| Formula | Symmetry | Case | Theory | Remark | Result |
|---|---|---|---|---|---|
| NbNiAs2 | Pnma, #62 | relaxed using the r2SCAN functional, b the shortest axis and c the longest | r2SCAN with spin–orbit coupling + Boltzmann transport with a constant mean free path | the same calculation in r2SCAN missed its lab check | ordinary low-field Hall coefficient RH for B ∥ a at 295 K (negative for electrons) 8.95 ×10⁻¹⁰ m³/C; ordinary Hall coefficient R0 at 295 K in a weak field parallel to b (negative for electron-like carriers) 3.02 ×10⁻¹⁰ m³/C; low-field ordinary Hall coeff. (295 K, B ∥ c, n-type negative) -1.30 ×10⁻¹⁰ m³/C; orientation-averaged normal Hall coefficient at 295 K (low field, negative for n-type conduction) 3.56 ×10⁻¹⁰ m³/C |
| baddeleyite (zirconium oxide) | - | defect pair of an interstitial H atom and a vacancy on the Zr sublattice (H_i–V_Zr), charge -3, C1 symmetry, local vibrational mode: the 2nd highest of 2, a bend or wag of H across its bond to O | DFT-r2SCAN | the structure may be metastable in r2SCAN | harmonic wavenumber shift Δν for ¹⁸O-for-¹⁶O substitution at one oxygen atom 0.98 Å from the defect's hydrogen -3.2 cm-1 |